First-principles data

With DFT-r2SCAN, we obtain for a (331)-oriented surface of C15b Laves phase Ni4MgCa a surface energy of 1.5 J/m².